DFT results

Crystal & Symmetry & System & Method & Remark & Result \\
\hline
β-moly disilicide & - & Se$_{Si}$ defect & DD-RSH-CAM & an unsure finite-size correction; a charge may not be stable; this method missed its lab check & transition level ε(+1/+2) measured from the VBM 0.15 eV; transition level ε(+1/+2) measured down from the CBM 0.21 eV; transition level ε(0/+1) measured from the VBM 0.17 eV; transition level ε(0/+1) measured down from the CBM 0.19 eV \\
wurtzite Al0.67Sc0.33N with Ga on 8.33% of the cation sites & - & (0001) film at -2% biaxial strain, one quasi-random Al28Sc16Ga4N48 cell, single domain & PBEsol & the same calculation in r2SCAN+rVV10 missed its lab check & clamped-film piezoelectric coefficient d$_{33}$,f along the film normal 7.34 pm/V \\
amorphous SiO$_2$ film surface with an areal OH density of 4.1/nm² & - & MoO2Cl2 adsorbed on a full inhibitor layer of (dimethylamino)trimethylsilane (bound by SiMe3(NMe2) + H* → SiC3H9* + C2H7N; 2.8 per nm²), less one molecule per cell,, at a gas pressure of 10 Pa, in a 1.45 nm² simulation cell & transition-state theory on r²SCAN+rVV10 & not checked against measurements; one patch of a glass that a learned potential made; the slab has a lower form; with estimated vibrations & common logarithm of the fraction of sites occupied by the intact molecule at equilibrium at 400 °C, disregarding reactions -9.3 \\
clean W(110) & - & tetraisopropoxohafnium adsorbed on a full inhibitor layer of acetylacetone (enol) (bound by Hacac → C5H7O2* + ½ H2; 2.7 per nm²), lateral cell area: 1.48 nm² & transition-state theory on optB88-vdW//r²SCAN+rVV10 & not checked against measurements; with estimated vibrations & activation energy for molecular desorption from the Arrhenius equation at 250 °C 1.04 eV; log10(k$_{des}$/s⁻¹) for molecular desorption at 150 °C 7.5; log10(k$_{des}$/s⁻¹) for molecular desorption at 250 °C 9.9; log10(k$_{des}$/s⁻¹) for molecular desorption at 350 °C 11.5 \\
Ti-site-substituted SrTiO$_3$ in the perovskite structure (1 Si per 4 f.u.) & - & single-domain P4/m phase at 0 K, strain fixed at the stress-free geometry, pseudocubic a ≤ b ≤ c & r²SCAN+rVV10 with PBEsol's Born charges and ε∞ & this method missed its lab check; omits the quantum motion that keeps real SrTiO3 non-polar & mean static relative permittivity 106; static dielectric constant along a 115; total (electronic + ionic) dielectric constant along b 115; static permittivity ε$_c$ 87.5 \\
a-InGaZnO (In:Ga:Zn = 1:3:2) & - & O atom (neighbours Ga at 1.82 Å (which has 4 O), Zn at 1.94 Å (4 O), Zn at 1.98 Å (4 O); 2.89 Å from the defect) at an O vacancy (charge +2; the missing O was bonded to 3 Ga; nearest metals Ga at 2.3 Å, Ga at 2.6 Å, Ga at 2.8 Å, Ga at 2.8 Å and Zn at 2.9 Å) & HSE06 ΔSCF on r²SCAN geometries & not checked against measurements; a learned potential made the glass; without the cell's charged background, about 0.2 eV higher per unit of positive charge & O 1s core-level shift (CLS) from the mean O binding energy in the pristine film 0.14 eV \\
gas-phase reaction Hf(CH3O)(MeCp)2(CH3) + cyclo[NHSiH2NHSiH2] → Hf(NHSiH2NHSiH2OCH3)(MeCp)2(CH3) & - & second reactant: a molecular model of a silazane ring of two Si; surface modeled: silicon nitride & transition-state theory with Eckart tunneling on r²SCAN-D4//ωB97X-D3(BJ) & not checked against measurements; a structure keeps a stray imaginary mode; overstated, as the saddle lies below the reactants & log10 of the high-pressure-limit rate constant (cm³ molecule⁻¹ s⁻¹) at 100 °C -16.4; log10 of the high-pressure-limit rate constant (cm³ molecule⁻¹ s⁻¹) at 200 °C -16.5; log10 of the high-pressure-limit rate constant (cm³ molecule⁻¹ s⁻¹) at 300 °C -16.5; log10 of the high-pressure-limit rate constant (cm³ molecule⁻¹ s⁻¹) at 400 °C -16.5 \\
Ge-substituted wurtzite Al$_{0.67}$Sc$_{0.33}$N (cation-site fraction 12.5%) with compensating cation vacancies (cation-site fraction 4.17%) & - & stress-free, single Al$_{24}$Sc$_{16}$Ge$_6$N$_{48}$ special quasirandom structure, lowest-barrier path found without constraints for polarization reversal in 48 formula units & r²SCAN+rVV10 & - & transition-state volume per cation 23.22 Å^3; c/a ratio at the transition state 1.473; calculated electronic band gap (at the transition state) 2.71 eV \\
Mo/o-Hf$_{0.5}$Zr$_{0.5}$O$_2$/Mo stack in short circuit ((001)-oriented Pca2_1 film, (110)-oriented metal) & - & thickness: 8 cation planes, alloy: ordered, electrodes: bcc Mo strained to the film, model: abrupt, single-domain, P reference: cubic fluorite, top interface: 100% La on the outermost cation sites and 1/2 O removed per site, P direction: top to bottom & RPBE on r²SCAN+rVV10 geometries & not checked against measurements & Φ$_n$(top interface) − Φ$_n$(stoichiometric top interface) 0.60 eV \\
N dangling bond (backed by three Ga) near the interface of Si$_3$N$_4$ on the polar faces of GaN & - & 1.0 Å into the GaN from interface 2, the N face, (000-1), of GaN against Si3N4, total charge +1, reaction: N-H + H on an anion → bare N + H2 & r²SCAN & one path at one site in one model; the bonds that change differ from those named; the end was held apart, and is no minimum; a doubtful saddle; no saddle lies above both ends; more than one step, with one saddle converged; a lower spin state wasn't relaxed; not checked against measurements & back-reaction barrier, E$_b$,rev 0.00 eV \\
2H-moly disulfide & No. 194 & Si$_{Mo}$ defect, under the most favourable growth conditions for the dopant, Δμ_Si = -0.26 eV and Δμ_Mo = -0.98 eV relative to the elemental phases & r²SCAN+rVV10 with HSE06 band edges & the defect may not keep this charge in a larger cell; not checked against measurements & defect formation energy of the +1 charge state for E$_F$ at the valence band edge 3.81 eV \\
wurtzite-structure GaN containing 16.7 at.% magnesium and 8.33 at.% niobium relative to total cations & - & stress-free, single Ga$_{36}$Mg$_8$Nb$_4$N$_{48}$ special quasirandom structure, collective polarization reversal through the hexagonal-BN-like intermediate & HSE06 on r²SCAN+rVV10 geometries & - & calculated electronic band gap (at the transition state) 1.85 eV \\